DFT results

## 2D heterostructure Mo₀.₂₅W₀.₇₅S₂/MoTeS
r2SCAN+rVV10 results
binding energy: 17.95 meV/Å²
spacing: 3.354 Å
interface dipole: -0.069 eV

## BaSi₂O₅ (100) on GaO₂H (100)
r2SCAN+rVV10 with HSE06 band edges results
valence offset (film less substrate): 1.79 eV
conduction offset (film less substrate): 2.95 eV

## Ra (100)/AlGaAs₂ (001) [zincblende (100)] interface
r2SCAN+rVV10 with HSE06 band edges results
remark: this method failed a lab check: a barrier's change between two metals on one substrate
electron barrier: 0.97 eV
hole barrier: 0.78 eV

## InSb (110) on HgCdTe₂ (100) [zincblende (110)], coincidence cell 4
HSE results
remark: this method missed its lab check
valence offset (film less substrate): 0.53 eV
conduction offset (film less substrate): 0.16 eV

## Al₀.₅Hf₀.₅O₁.₂₇N₀.₃₂/Si interface
r2SCAN with hybrid band edges results
remark: a learned potential made the glass; this method failed its lab check
electron barrier: 1.134 eV
hole barrier: 3.261 eV

## SiGe (Ge content 46.875%)/SiGe (Ge content 75%) grown on Si₀.₂₅Ge₀.₇₅(001)
HSE06 + spin-orbit coupling results
electron barrier from the first layer into the second: 0.292 eV
hole barrier from the first layer into the second: -0.174 eV
calculated first layer's gap: 0.807 eV
calculated second layer's gap: 0.925 eV

## amorphous Hf0.7Ta0.3O2.15 on Si
r2SCAN with hybrid band edges results
remark: a learned potential made the glass; this method failed its lab check
electron barrier: 1.02 eV
hole barrier: 3.621 eV

## film of CuBr (110) on MoSe₂ (0001)
r2SCAN+rVV10 results
work of separation: 0.16 J/m²
shortest distance across: 2.43 Å
interface dipole: 0.41 eV